Computed values

When Cu(hfac)(vtms) adsorbed on Al/Cu-terminated θ-CuAl2(101) (hfac: hexafluoroacetylacetonate, vtms: vinyltrimethylsilane, SiC5H12) is calculated with rev-vdW-DF2 (remark: some starts fell apart, so it may be short-lived), the maximum C-Si bond length within the adsorbate is 1.89 Å, the maximum O-C bond length within the adsorbate is 1.36 Å, the intra-adsorbate Cu–O bond length is 2.09 Å and the maximum C-F bond length within the adsorbate is 1.37 Å.